Calculations on Cl substituting for O in InCu3O2 (space group R-3m) (1 in 8) with DFT-PBEsol yield an average of the 3 shortest interatomic distances from the doping site of 2.689 Å and a change in cell volume per atom of 1.155 %.